First-principles data

compound & space group & functional & mean electron effective mass [electron masses] \\
\hline
ScAlN2 (scandium aluminum nitride) & No. 6 & DFT-PBEsol & 0.33 \\